{"formula": "Ag2CuSr3As3", "sg": "R32, No. 155", "xc": "hybrid DFT (HSE06)", "bulk modulus B0 [GPa]": 55}
{"formula": "ordered Ga0.75Al0.25P", "sg": "P-4m2, No. 115", "case": "at the lattice parameters of Ga3AlAs4", "xc": "DFT (r2SCAN)", "calculated Eg [eV]": 1.6}
{"formula": "antiperovskite PbSr3O", "case": "-2% (110) biaxial strain", "xc": "DFT (PBEsol)", "remark": "without LO-TO splitting", "highest optical phonon frequency at Γ [cm^-1]": 274}
{"formula": "ordered W0.125Mo0.875", "sg": "Cmmm, No. 65", "xc": "DFT (PBEsol)", "mean atomic volume [Å3/atom]": 15}
{"formula": "Sn2Ge3SeTe4", "sg": "Imm2, No. 44", "xc": "r2SCAN+rVV10", "mean atomic volume [Å3/atom]": 28}
{"formula": "LaNa2CsI6", "sg": "R3, No. 146", "xc": "DFT (PBEsol)", "elastic constant C33 [GPa]": 15.86, "elastic constant C44 [GPa]": 4.18, "Hill-averaged Poisson ratio": 0.352, "vL (polycrystal) [km/s]": 1.962, "transverse wave speed cT in a polycrystalline solid [km/s]": 0.938, "θD from elastic constants [K]": 89.09}
{"formula": "PbSn2Si", "sg": "P-6m2, No. 187", "case": "uniaxially strained by -3% along [0001]", "xc": "DFT (PBEsol)", "lowest optical-branch frequency at the BZ center (negative for an imaginary mode) [cm^-1]": 14.36}
{"formula": "In2CuAgTe4", "sg": "I-42m, No. 121", "case": "+1% (001) biaxial strain", "xc": "DFT (LDA)", "strain energy [meV per atom]": 0.953, "mean biaxial stress (tension positive) [GPa]": 0.492}
{"formula": "Cr2Ir5Au", "sg": "I4/mmm", "xc": "WC", "electronic density of states near the Fermi level (within about 0.4 eV) [states/eV per atom]": 0.990, "spin polarization around the Fermi energy [%]": 45.07, "maximum atom-resolved spin moment [μ_B]": 2.099}
{"formula": "ZnPd2Sr", "sg": "R-3m, No. 166", "xc": "DFT (PBEsol)", "bulk resistivity at room temperature [micro-ohm cm]": 7}
{"formula": "MoZnSrBaO6", "sg": "F-43m, No. 216", "xc": "DFT (LDA)", "lowest optical-branch frequency at the BZ center (negative for an imaginary mode) [cm^-1]": -84.33}
{"formula": "ordered Cs1.5Li1.5P", "sg": "R-3m, No. 166", "xc": "PET-OMat-S (machine-learned potential)", "mean atomic volume [Å3/atom]": 33}